When the gas-phase reaction GeMe3(iPr) → GeHMe3 + propene is calculated with ωB97M-V//PBE0-D3(BJ) (remark: not checked against measurements), the single-step enthalpy barrier at 298 K is 395.6 kJ mol⁻¹, the GTS − G_reactants at 298 K and 1 bar, single step is 395 kJ mol⁻¹, the GTS − G_reactants at 500 K and 1 bar, single step is 395 kJ mol⁻¹ and the GTS − G_reactants at 700 K and 1 bar, single step is 395 kJ mol⁻¹.

When the gas-phase reaction SiH3(OiPr) → SiH3(OH) + propene is calculated with r2SCAN-D4//PBE0-D3(BJ) (remark: not checked against measurements), the single-step enthalpy barrier at 298 K is 225.5 kJ mol⁻¹.

When the gas-phase reaction Si(CH3)2(N(CH3)2)2 + Si(OH)(CH3)(OSiH3)2 → Si(CH3)(OSiH3)2(OSi(CH3)2(N(CH3)2)) + HN(CH3)2 (second reactant: a molecular model of a silanol beside a methyl; surface modeled: a low-k organosilicate) is calculated with ωB97M-V//ωB97X-D3(BJ) (remark: not checked against measurements; part of the path wasn't followed, so the barrier may be higher), the activation enthalpy ΔH‡ at 298 K for the singlet pathway from isolated reactants is 23.4 kJ mol⁻¹.

We ran PBE0-D3(BJ) on the gas-phase reaction Ta((CH3)3CN)(N(CH3)2)3 → Ta((CH3)3CN)(CH3NCH2)(N(CH3)2) + HN(CH3)2 (remark: the same calculation in ωB97M-V missed its lab check on main-group barriers; the saddle lies below the separated products) and found that its single-step activation enthalpy at 298 K is 148.8 kJ mol⁻¹ and its Eyring activation entropy at 298 K and 1 bar (single step) is -4 J/(mol K).

We ran ωB97M(2)//PBE0-D3(BJ) on the gas-phase reaction Ni(EtCp)2 + H2O → Ni(EtCp)(OH) + EtCpH (remark: not checked against measurements; the barrier from the reactants' complex may be much higher) and found that its apparent enthalpy barrier of the single step at 298 K, relative to infinitely separated reactants is 128.2 kJ mol⁻¹.

We ran ωB97M-V//ωB97X-D3(BJ) on the gas-phase protolysis Mo(CH2CHCH2)Cp(CO)2 + CH3OH → Mo(CH3O)Cp(CO)2 + CH3CHCH2 (remark: this method missed its lab check on activation energies; part of the path wasn't followed, so the barrier may be higher) and found that its activation enthalpy ΔH‡ at 298 K for the singlet pathway from isolated reactants is 92.1 kJ mol⁻¹.

When the gas-phase reaction Al(CH3CH(CH3)O)(CH3)2 + Si(NH2)(OSiH3)3 → Al(NHSi(OSiH3)3)(CH3CH(CH3)O)(CH3) + CH4 (second reactant: a molecular model of an amino group on oxide; surface modeled: silicon oxynitride) is calculated with ωB97M-V//ωB97X-D3(BJ) (remark: not checked against measurements), the activation enthalpy ΔH‡ at 298 K for the singlet pathway from isolated reactants is -6.2 kJ mol⁻¹.

When the gas-phase reaction TiI4 + HF → TiFI3 + HI is calculated with r2SCAN-D4//PBE0-D3(BJ) (remark: not checked against measurements; the barrier from the reactants' complex may be much higher), the apparent enthalpy barrier of the single step at 298 K, relative to infinitely separated reactants is 19.9 kJ mol⁻¹.

When the gas-phase reaction Rh(hfac)(C2H4)2 + H2 → RhH(C2H4)2 + Hhfac (hfac: hexafluoroacetylacetonato) is calculated with ωB97M(2)//PBE0-D3(BJ) (remark: not checked against measurements; the saddle lies below the separated products; oxidative addition wasn't searched), the apparent enthalpy barrier of the single step at 298 K, relative to infinitely separated reactants is 120.2 kJ mol⁻¹.

When the gas-phase formation of HfCl₃I and HCl from HfCl₄ and HI by protonolysis is calculated with CCSD(T)//ωB97X-D3(BJ) (remark: the same calculation in ωB97M-V missed its lab check on activation energies; its basis overbinds saddles with such heavy atoms, so the barrier is probably too low), the activation enthalpy ΔH‡ at 298 K for the singlet pathway from isolated reactants is 34.9 kJ mol⁻¹.

We ran PBE0-D3(BJ) on the gas-phase reaction ScCp3 + H2O → ScCp2(OH) + CpH (remark: not checked against measurements; the reactants first form a complex; the barrier from the reactants' complex may be much higher) and found that its apparent enthalpy barrier of the single step at 298 K, relative to infinitely separated reactants is -25.9 kJ mol⁻¹ and its activation entropy ΔS‡ at 298 K and 1 bar, elementary step, referenced to the isolated reactants is -142 J/(mol K).

We ran r2SCAN-D4//PBE0-D3(BJ) on the gas-phase reaction WBr5 + NH3 → WBr4(NH2) + HBr (remark: not checked against measurements; spin-orbit coupling is treated only roughly; the barrier from the reactants' complex may be much higher) and found that its apparent enthalpy barrier of the single step at 298 K, relative to infinitely separated reactants is 15.6 kJ mol⁻¹.

When the gas-phase silylation Rh(CH2CHCHCH2)Cp + SiH4 → Rh(CH2CHCHCH2)(SiH3) + CpH is calculated with PBE0-D3(BJ)//ωB97X-D3(BJ) (remark: not checked against measurements; the saddle lies below the separated products; part of the path wasn't followed, so the barrier may be higher; a far lower saddle may exist), the activation enthalpy ΔH‡ at 298 K for the singlet pathway from isolated reactants is 106.6 kJ mol⁻¹.

When the gas-phase reaction HfCpCl3 + cyclo[NHSiH2NHSiH2] → Hf(cyclo[NSiH2NHSiH2])CpCl2 + HCl (second reactant: a molecular model of a silazane ring of two Si; surface modeled: silicon nitride) is calculated with PW6B95-D3(BJ)//ωB97X-D3(BJ) (remark: not checked against measurements; the saddle lies below the separated products; a structure keeps a stray imaginary mode; a lower saddle may exist), the activation enthalpy ΔH‡ at 298 K for the singlet pathway from isolated reactants is 50.1 kJ mol⁻¹.

When the gas-phase reaction Nb(OEt)5 + H2O → Nb(OH)(OEt)4 + EtOH is calculated with r2SCAN-D4//PBE0-D3(BJ) (remark: not checked against measurements; the saddle lies below the separated products; the reactants first form a complex; the barrier from the reactants' complex may be much higher), the apparent enthalpy barrier of the single step at 298 K, relative to infinitely separated reactants is -27.8 kJ mol⁻¹.

When the ligand redistribution MoOCl₃(g) + SiH(CH₃)₃(g) → MoH(O)Cl₂(g) + SiCl(CH₃)₃(g) is calculated with ωB97M-V//ωB97X-D3(BJ) (remark: not checked against measurements), the enthalpy of activation at 298 K (doublet pathway, from separated reactants) is 15.6 kJ mol⁻¹.